DFT results

r2SCAN+U predicts that CoPt3O4 (No. 15) has a net magnetic moment μ of 0.00 μB per atom.
DFT (r2SCAN) gives Co4Cr16O39 (No. 25) (remark: the magnetic order is undecided) a net magnetic moment μ of 0.44 μB per atom.